According to Boltzmann equation in r2SCAN+rVV10, ordered W0.5Mo0.5SeS in Pm (temperature: 300) has a mean lattice thermal conductivity at 300 K by the Boltzmann equation in r2SCAN of 40.75 W/(m K), a lattice thermal conductivity in r2SCAN with dispersion forces at 300 K in the worst direction of 2.78 W/(m K) and a ratio of the best direction's lattice thermal conductivity to the worst's at 300 K by the Boltzmann equation in r2SCAN of 24.35.
At the Boltzmann equation in r2SCAN+rVV10 level, MgTe in Fm-3m (temperature: 300) shows a mean lattice thermal conductivity at 300 K by the Boltzmann equation in r2SCAN of 5.09 W/(m K), a lattice thermal conductivity in its worst direction at 300 K by the Boltzmann equation in r2SCAN of 5.09 W/(m K), a ratio of the best direction's lattice thermal conductivity to the worst's at 300 K by the Boltzmann equation in r2SCAN of 1.00, a mean width of the phonons, as a share of their frequency, at 300 K by the Boltzmann equation in r2SCAN of 7.10 % and a share of the lattice thermal conductivity that is tunnelling between modes at 300 K by the Boltzmann equation in r2SCAN of 2.00 %.
At the Boltzmann equation in r2SCAN level, Na2CaCrRe2B6P12 in Cm (temperature: 300) shows a mean lattice thermal conductivity at 300 K by the Boltzmann equation in r2SCAN of 16.66 W/(m K), a lattice thermal conductivity in r2SCAN at 300 K in the worst direction of 4.61 W/(m K), a ratio of the lattice thermal conductivity in r2SCAN at 300 K in the best direction to that in the worst of 5.1, a mean width of the phonons, as a share of their frequency, in r2SCAN at 300 K of 0.4 % and a share of the lattice thermal conductivity that is tunnelling between modes at 300 K by the Boltzmann equation in r2SCAN of 1.83 %.
According to Boltzmann equation in r2SCAN, CaSnN2 in Fd-3m (temperature: 300) has a mean lattice thermal conductivity at 300 K by the Boltzmann equation in r2SCAN of 12.98 W/(m K), a lattice thermal conductivity in its worst direction at 300 K by the Boltzmann equation in r2SCAN of 12.98 W/(m K), a ratio of the best direction's lattice thermal conductivity to the worst's at 300 K by the Boltzmann equation in r2SCAN of 1.00, a mean width of the phonons, as a share of their frequency, at 300 K by the Boltzmann equation in r2SCAN of 1.69 % and a share of the lattice thermal conductivity that is tunnelling between modes at 300 K by the Boltzmann equation in r2SCAN of 3.89 %.
According to Boltzmann equation in r2SCAN, LiCu3Ge2O6 in C2/m (temperature: 300) has a mean lattice thermal conductivity at 300 K by the Boltzmann equation in r2SCAN of 21.59 W/(m K), a lattice thermal conductivity in r2SCAN at 300 K in the worst direction of 13.55 W/(m K), a ratio of the lattice thermal conductivity in r2SCAN at 300 K in the best direction to that in the worst of 2.8, a mean width of the phonons, as a share of their frequency, in r2SCAN at 300 K of 1.5 % and a share of the lattice thermal conductivity that is tunnelling between modes at 300 K by the Boltzmann equation in r2SCAN of 1.00 %.
At the Boltzmann equation in r2SCAN level, Ru3IrSb9Te3 in R3 (temperature: 300, grain: 50) shows a mean lattice thermal conductivity at 300 K by the Boltzmann equation in r2SCAN of 12.24 W/(m K), a lattice thermal conductivity in its worst direction at 300 K by the Boltzmann equation in r2SCAN of 12.04 W/(m K), a ratio of the best direction's lattice thermal conductivity to the worst's at 300 K by the Boltzmann equation in r2SCAN of 1.05, a mean width of the phonons, as a share of their frequency, at 300 K by the Boltzmann equation in r2SCAN of 0.25 %, a share of the lattice thermal conductivity that is tunnelling between modes at 300 K by the Boltzmann equation in r2SCAN of 0.70 % and a mean lattice thermal conductivity in r2SCAN at 300 K in grains of 50 nm of 3.6 W/(m K).
At the Boltzmann equation in r2SCAN+rVV10 level, Mg3SbAs in P3m1 (temperature: 300) shows a mean lattice thermal conductivity at 300 K by the Boltzmann equation in r2SCAN of 1.14 W/(m K), a lattice thermal conductivity in its worst direction at 300 K by the Boltzmann equation in r2SCAN of 1.09 W/(m K), a ratio of the best direction's lattice thermal conductivity to the worst's at 300 K by the Boltzmann equation in r2SCAN of 1.15, a mean width of the phonons, as a share of their frequency, at 300 K by the Boltzmann equation in r2SCAN of 7.20 % and a share of the lattice thermal conductivity that is tunnelling between modes at 300 K by the Boltzmann equation in r2SCAN of 18.00 %.
According to Boltzmann equation in r2SCAN+rVV10, CdSbAs in I212121 (temperature: 300) has a mean lattice thermal conductivity at 300 K by the Boltzmann equation in r2SCAN of 2.58 W/(m K), a lattice thermal conductivity in its worst direction at 300 K by the Boltzmann equation in r2SCAN of 1.82 W/(m K), a ratio of the best direction's lattice thermal conductivity to the worst's at 300 K by the Boltzmann equation in r2SCAN of 1.89, a mean width of the phonons, as a share of their frequency, at 300 K by the Boltzmann equation in r2SCAN of 2.60 % and a share of the lattice thermal conductivity that is tunnelling between modes at 300 K by the Boltzmann equation in r2SCAN of 3.00 %.
According to Boltzmann equation in r2SCAN, marcasite-type RuP2 in Pnnm has a mean lattice thermal conductivity at 300 K by the Boltzmann equation in r2SCAN of 40.26 W/(m K), a lattice thermal conductivity in its worst direction at 300 K by the Boltzmann equation in r2SCAN of 39.52 W/(m K), a ratio of the best direction's lattice thermal conductivity to the worst's at 300 K by the Boltzmann equation in r2SCAN of 1.04, a mean width of the phonons, as a share of their frequency, at 300 K by the Boltzmann equation in r2SCAN of 0.37 % and a share of the lattice thermal conductivity that is tunnelling between modes at 300 K by the Boltzmann equation in r2SCAN of 0.20 %.
At the Boltzmann equation in r2SCAN level, MgPtO3 in R-3 (temperature: 300) shows a mean lattice thermal conductivity at 300 K by the Boltzmann equation in r2SCAN of 21.09 W/(m K), a lattice thermal conductivity in its worst direction at 300 K by the Boltzmann equation in r2SCAN of 13.73 W/(m K), a ratio of the best direction's lattice thermal conductivity to the worst's at 300 K by the Boltzmann equation in r2SCAN of 1.80, a mean width of the phonons, as a share of their frequency, at 300 K by the Boltzmann equation in r2SCAN of 0.83 % and a share of the lattice thermal conductivity that is tunnelling between modes at 300 K by the Boltzmann equation in r2SCAN of 0.98 %.
At the Boltzmann equation in r2SCAN level, palladium(II) fluoride in Pa-3 (temperature: 300) (remark: without scattering by spins) shows a mean lattice thermal conductivity at 300 K by the Boltzmann equation in r2SCAN of 10.55 W/(m K), a lattice thermal conductivity in its worst direction at 300 K by the Boltzmann equation in r2SCAN of 10.55 W/(m K) and a ratio of the best direction's lattice thermal conductivity to the worst's at 300 K by the Boltzmann equation in r2SCAN of 1.00.
At the Boltzmann equation in r2SCAN level, TmBN2 in R-3m (temperature: 300) shows a mean lattice thermal conductivity at 300 K by the Boltzmann equation in r2SCAN of 33.26 W/(m K), a lattice thermal conductivity in r2SCAN at 300 K in the worst direction of 28.5 W/(m K), a ratio of the best direction's lattice thermal conductivity to the worst's at 300 K by the Boltzmann equation in r2SCAN of 1.50, a mean width of the phonons, as a share of their frequency, at 300 K by the Boltzmann equation in r2SCAN of 1.13 % and a share of the lattice thermal conductivity that is tunnelling between modes at 300 K by the Boltzmann equation in r2SCAN of 0.40 %.
According to Boltzmann equation in r2SCAN, ScAlF6 in R-3 (temperature: 300, grain: 20) has a mean lattice thermal conductivity at 300 K by the Boltzmann equation in r2SCAN of 5.54 W/(m K), a lattice thermal conductivity in its worst direction at 300 K by the Boltzmann equation in r2SCAN of 4.96 W/(m K), a ratio of the best direction's lattice thermal conductivity to the worst's at 300 K by the Boltzmann equation in r2SCAN of 1.35, a mean width of the phonons, as a share of their frequency, at 300 K by the Boltzmann equation in r2SCAN of 2.20 %, a share of the lattice thermal conductivity that is tunnelling between modes at 300 K by the Boltzmann equation in r2SCAN of 7.69 % and a mean lattice thermal conductivity in r2SCAN at 300 K in grains of 20 nm of 4 W/(m K).
At the Boltzmann equation in r2SCAN+rVV10 level, CdSb2 in I4122 (temperature: 300) shows a mean lattice thermal conductivity at 300 K by the Boltzmann equation in r2SCAN of 1.72 W/(m K), a lattice thermal conductivity in its worst direction at 300 K by the Boltzmann equation in r2SCAN of 1.33 W/(m K), a ratio of the best direction's lattice thermal conductivity to the worst's at 300 K by the Boltzmann equation in r2SCAN of 1.90, a mean width of the phonons, as a share of their frequency, at 300 K by the Boltzmann equation in r2SCAN of 3.14 % and a share of the lattice thermal conductivity that is tunnelling between modes at 300 K by the Boltzmann equation in r2SCAN of 5.16 %.
At the Boltzmann equation in r2SCAN level, BaSr3Zn4Sn19 in R3m (temperature: 300) shows a mean lattice thermal conductivity at 300 K by the Boltzmann equation in r2SCAN of 0.28 W/(m K), a lattice thermal conductivity in its worst direction at 300 K by the Boltzmann equation in r2SCAN of 0.28 W/(m K), a ratio of the best direction's lattice thermal conductivity to the worst's at 300 K by the Boltzmann equation in r2SCAN of 1.09, a mean width of the phonons, as a share of their frequency, at 300 K by the Boltzmann equation in r2SCAN of 6.90 % and a share of the lattice thermal conductivity that is tunnelling between modes at 300 K by the Boltzmann equation in r2SCAN of 55.00 %.
According to Boltzmann equation in r2SCAN, B6TeO12 in Pnnm (temperature: 300) has a mean lattice thermal conductivity at 300 K by the Boltzmann equation in r2SCAN of 36.07 W/(m K), a lattice thermal conductivity in r2SCAN at 300 K in the worst direction of 33.0 W/(m K), a ratio of the best direction's lattice thermal conductivity to the worst's at 300 K by the Boltzmann equation in r2SCAN of 1.27, a mean width of the phonons, as a share of their frequency, at 300 K by the Boltzmann equation in r2SCAN of 0.51 % and a share of the lattice thermal conductivity that is tunnelling between modes at 300 K by the Boltzmann equation in r2SCAN of 0.91 %.
According to Boltzmann equation in r2SCAN, gadolinium oxytelluride in I4/mmm (temperature: 300) (remark: without scattering by spins) has a mean lattice thermal conductivity at 300 K by the Boltzmann equation in r2SCAN of 4.98 W/(m K), a lattice thermal conductivity in r2SCAN at 300 K in the worst direction of 1.92 W/(m K) and a ratio of the lattice thermal conductivity in r2SCAN at 300 K in the best direction to that in the worst of 3.4.
At the Boltzmann equation in r2SCAN level, TiGeO4 in Cmmm (temperature: 300, grain: 20) shows a mean lattice thermal conductivity at 300 K by the Boltzmann equation in r2SCAN of 19.69 W/(m K), a lattice thermal conductivity in its worst direction at 300 K by the Boltzmann equation in r2SCAN of 13.24 W/(m K), a ratio of the best direction's lattice thermal conductivity to the worst's at 300 K by the Boltzmann equation in r2SCAN of 2.23, a mean width of the phonons, as a share of their frequency, at 300 K by the Boltzmann equation in r2SCAN of 2.31 %, a share of the lattice thermal conductivity that is tunnelling between modes at 300 K by the Boltzmann equation in r2SCAN of 2.42 % and a mean lattice thermal conductivity in r2SCAN at 300 K in grains of 20 nm of 8.7 W/(m K).
At the Boltzmann equation in r2SCAN level, ordered RbIn0.5Al0.5Sn2 in P21 (temperature: 300) shows a mean lattice thermal conductivity at 300 K by the Boltzmann equation in r2SCAN of 0.95 W/(m K), a lattice thermal conductivity in its worst direction at 300 K by the Boltzmann equation in r2SCAN of 0.88 W/(m K), a ratio of the best direction's lattice thermal conductivity to the worst's at 300 K by the Boltzmann equation in r2SCAN of 1.12, a mean width of the phonons, as a share of their frequency, at 300 K by the Boltzmann equation in r2SCAN of 2.57 % and a share of the lattice thermal conductivity that is tunnelling between modes at 300 K by the Boltzmann equation in r2SCAN of 12.48 %.
According to Boltzmann equation in r2SCAN, beryllium silicate in P-42m (temperature: 300) has a mean lattice thermal conductivity at 300 K by the Boltzmann equation in r2SCAN of 92.74 W/(m K), a lattice thermal conductivity in r2SCAN at 300 K in the worst direction of 76.0 W/(m K), a ratio of the best direction's lattice thermal conductivity to the worst's at 300 K by the Boltzmann equation in r2SCAN of 1.66, a mean width of the phonons, as a share of their frequency, at 300 K by the Boltzmann equation in r2SCAN of 0.34 % and a share of the lattice thermal conductivity that is tunnelling between modes at 300 K by the Boltzmann equation in r2SCAN of 0.37 %.
According to Boltzmann equation in r2SCAN+rVV10, ordered In0.25Ga0.75S in P21/m (temperature: 300) has a mean lattice thermal conductivity at 300 K by the Boltzmann equation in r2SCAN of 6.68 W/(m K), a lattice thermal conductivity in r2SCAN with dispersion forces at 300 K in the worst direction of 2.00 W/(m K), a ratio of the lattice thermal conductivity in r2SCAN with dispersion forces at 300 K in the best direction to that in the worst of 6.9, a mean width of the phonons, as a share of their frequency, in r2SCAN with dispersion forces at 300 K of 0.8 % and a share of the lattice thermal conductivity that is tunnelling between modes at 300 K by the Boltzmann equation in r2SCAN of 2.00 %.
At the Boltzmann equation in r2SCAN+rVV10 level, ordered HgAs0.5P1.5 in P21 (temperature: 300) shows a mean lattice thermal conductivity at 300 K by the Boltzmann equation in r2SCAN of 1.16 W/(m K), a lattice thermal conductivity in its worst direction at 300 K by the Boltzmann equation in r2SCAN of 0.90 W/(m K), a ratio of the best direction's lattice thermal conductivity to the worst's at 300 K by the Boltzmann equation in r2SCAN of 1.59, a mean width of the phonons, as a share of their frequency, at 300 K by the Boltzmann equation in r2SCAN of 2.35 % and a share of the lattice thermal conductivity that is tunnelling between modes at 300 K by the Boltzmann equation in r2SCAN of 5.13 %.
At the Boltzmann equation in r2SCAN level, TiNb3O6 in R-3 (temperature: 300) shows a mean lattice thermal conductivity at 300 K by the Boltzmann equation in r2SCAN of 12.11 W/(m K), a lattice thermal conductivity in its worst direction at 300 K by the Boltzmann equation in r2SCAN of 11.42 W/(m K), a ratio of the best direction's lattice thermal conductivity to the worst's at 300 K by the Boltzmann equation in r2SCAN of 1.18, a mean width of the phonons, as a share of their frequency, at 300 K by the Boltzmann equation in r2SCAN of 1.17 % and a share of the lattice thermal conductivity that is tunnelling between modes at 300 K by the Boltzmann equation in r2SCAN of 2.67 %.
According to Boltzmann equation in r2SCAN+rVV10, MgBeTe2 in I-42d (temperature: 300) has a mean lattice thermal conductivity at 300 K by the Boltzmann equation in r2SCAN of 15.37 W/(m K), a lattice thermal conductivity in r2SCAN with dispersion forces at 300 K in the worst direction of 14.1 W/(m K), a ratio of the best direction's lattice thermal conductivity to the worst's at 300 K by the Boltzmann equation in r2SCAN of 1.13, a mean width of the phonons, as a share of their frequency, at 300 K by the Boltzmann equation in r2SCAN of 0.49 % and a share of the lattice thermal conductivity that is tunnelling between modes at 300 K by the Boltzmann equation in r2SCAN of 0.71 %.
At the Boltzmann equation in r2SCAN level, Sc3Al5O12 in Ia-3d (temperature: 300) shows a mean lattice thermal conductivity at 300 K by the Boltzmann equation in r2SCAN of 5.22 W/(m K), a lattice thermal conductivity in r2SCAN at 300 K in the worst direction of 5.20 W/(m K), a ratio of the best direction's lattice thermal conductivity to the worst's at 300 K by the Boltzmann equation in r2SCAN of 1.00, a mean width of the phonons, as a share of their frequency, at 300 K by the Boltzmann equation in r2SCAN of 2.60 % and a share of the lattice thermal conductivity that is tunnelling between modes at 300 K by the Boltzmann equation in r2SCAN of 31.79 %.
According to Boltzmann equation in r2SCAN, magnesium orthogermanate in Fd-3m (temperature: 300) has a mean lattice thermal conductivity at 300 K by the Boltzmann equation in r2SCAN of 34.28 W/(m K), a lattice thermal conductivity in r2SCAN at 300 K in the worst direction of 34.3 W/(m K), a ratio of the best direction's lattice thermal conductivity to the worst's at 300 K by the Boltzmann equation in r2SCAN of 1.00, a mean width of the phonons, as a share of their frequency, at 300 K by the Boltzmann equation in r2SCAN of 0.76 % and a share of the lattice thermal conductivity that is tunnelling between modes at 300 K by the Boltzmann equation in r2SCAN of 1.89 %.
At the Boltzmann equation in r2SCAN+rVV10 level, zinc blende magnesium sulfide (temperature: 300) shows a mean lattice thermal conductivity at 300 K by the Boltzmann equation in r2SCAN of 42.00 W/(m K), a lattice thermal conductivity in r2SCAN with dispersion forces at 300 K in the worst direction of 42 W/(m K), a ratio of the best direction's lattice thermal conductivity to the worst's at 300 K by the Boltzmann equation in r2SCAN of 1.00, a mean width of the phonons, as a share of their frequency, at 300 K by the Boltzmann equation in r2SCAN of 0.66 % and a share of the lattice thermal conductivity that is tunnelling between modes at 300 K by the Boltzmann equation in r2SCAN of 0.47 %.
At the Boltzmann equation in r2SCAN level, ZnAlON in R3m (temperature: 300, grain: 20) shows a mean lattice thermal conductivity at 300 K by the Boltzmann equation in r2SCAN of 49.04 W/(m K), a lattice thermal conductivity in its worst direction at 300 K by the Boltzmann equation in r2SCAN of 42.37 W/(m K), a ratio of the best direction's lattice thermal conductivity to the worst's at 300 K by the Boltzmann equation in r2SCAN of 1.24, a mean width of the phonons, as a share of their frequency, at 300 K by the Boltzmann equation in r2SCAN of 0.59 %, a share of the lattice thermal conductivity that is tunnelling between modes at 300 K by the Boltzmann equation in r2SCAN of 0.45 % and a mean lattice thermal conductivity in r2SCAN at 300 K in grains of 20 nm of 12.9 W/(m K).
At the Boltzmann equation in r2SCAN level, BeGeN2 in Pna21 (temperature: 300) shows a mean lattice thermal conductivity at 300 K by the Boltzmann equation in r2SCAN of 68.01 W/(m K), a lattice thermal conductivity in r2SCAN at 300 K in the worst direction of 66.0 W/(m K), a ratio of the best direction's lattice thermal conductivity to the worst's at 300 K by the Boltzmann equation in r2SCAN of 1.05, a mean width of the phonons, as a share of their frequency, at 300 K by the Boltzmann equation in r2SCAN of 0.24 % and a share of the lattice thermal conductivity that is tunnelling between modes at 300 K by the Boltzmann equation in r2SCAN of 0.22 %.
At the Boltzmann equation in r2SCAN level, low-temperature 2H-barium manganite (temperature: 300) (remark: without scattering by spins) shows a mean lattice thermal conductivity at 300 K by the Boltzmann equation in r2SCAN of 10.93 W/(m K), a lattice thermal conductivity in r2SCAN at 300 K in the worst direction of 1.94 W/(m K) and a ratio of the lattice thermal conductivity in r2SCAN at 300 K in the best direction to that in the worst of 14.9.
At the Boltzmann equation in r2SCAN level, Sr2LaNb4SbO8 in P21/m (temperature: 300) shows a mean lattice thermal conductivity at 300 K by the Boltzmann equation in r2SCAN of 8.96 W/(m K), a lattice thermal conductivity in r2SCAN at 300 K in the worst direction of 1.56 W/(m K), a ratio of the lattice thermal conductivity in r2SCAN at 300 K in the best direction to that in the worst of 8.2, a mean width of the phonons, as a share of their frequency, in r2SCAN at 300 K of 0.8 % and a share of the lattice thermal conductivity that is tunnelling between modes at 300 K by the Boltzmann equation in r2SCAN of 3.16 %.
According to Boltzmann equation in r2SCAN, LiCu6In3Hf2O12 in P-31m (temperature: 300, grain: 50) has a mean lattice thermal conductivity at 300 K by the Boltzmann equation in r2SCAN of 2.23 W/(m K), a lattice thermal conductivity in its worst direction at 300 K by the Boltzmann equation in r2SCAN of 2.22 W/(m K), a ratio of the best direction's lattice thermal conductivity to the worst's at 300 K by the Boltzmann equation in r2SCAN of 1.01, a mean width of the phonons, as a share of their frequency, at 300 K by the Boltzmann equation in r2SCAN of 7.36 % and a mean lattice thermal conductivity in grains of 50 nm at 300 K by the Boltzmann equation in r2SCAN of 1.68 W/(m K).